| Formula | Space group | Functional | Formation energy from the elements [eV per atom] |
|---|---|---|---|
| Sr6Al4As5P3 | P1 | GGA-PBEsol | -0.99 |
| C2V3Mo | P-3m1 | r²SCAN | -0.49 |
| MgPbHg2S4 | I-42m | GGA-PBEsol | -0.51 |
| tetragonal Ga5P2AsSb2 | I-4m2 | GAM | -0.21 |